First-principles data

Task: estimate the DFT (PBE) result for NiPt3Pd2Au2 (Fmm2, No. 42).
Answer: magnetization M 0.20 μB/atom

Q: What does PET-MAD-S 1.6 (machine-learned potential) give for CuInTe2 (I-42d) (+2.25% biaxial strain in the (110) plane)?
A: The total energy per atom referenced to zero strain is 8.269 meV per atom and the ⟨σ∥⟩ (tension positive) is 1.876 GPa.

Q: What does DFT (PBE) give for Li6TaNbO16 (C2)?
A: The electron effective mass m* is 0.94 m₀.

Q: What does DFT (PBE) give for YScAlN3 (P3m1)?
A: The volumetric mass density is 4.858 g/cm3, the mean nearest-neighbour distance is 2.230 angstrom, the a-axis length is 3.209 angstrom, the unit cell dimension c is 7.774 angstrom and the avg. NN distance at the Al site (6 neighbors) is 2.167 angstrom.

Q: What does vdW-DF-C09 give for NbAs2 (I4/mmm, No. 139)?
A: The electronic DOS in a window of about ±0.2 eV centered on the Fermi energy is 0.484 states/eV per atom.

Q: What does DFT (r2SCAN) give for TiRuTe (F-43m, No. 216) (with the lattice vectors of TiFeTe)?
A: The calculated smallest direct gap is 2.042 eV.

Task: estimate the PET-MAD-S 1.6 (machine-learned potential) result for RbPb2PBr2 (P-6m2, No. 187) (+2% (0001) biaxial strain).
Answer: total energy per atom referenced to zero strain 3.821 meV per atom and ⟨σ∥⟩ (tension positive) 0.922 GPa

Task: estimate the WC result for GeSb2Te4 (I-4m2, No. 119) (P = 1 GPa).
Answer: volume 30.9 Å³/atom